According to r2SCAN+rVV10 with HSE06 band edges, the YScO₃(001)/HfGeTe₄(010) heterojunction, fit 2 has a barrier height for holes going from the film to the substrate of -2.49 eV and a barrier height for electrons going from the substrate to the film of 3.16 eV. According to r²SCAN, Eu in contact with GaP(001) has an interface energy per unit area of -2.84 J m⁻².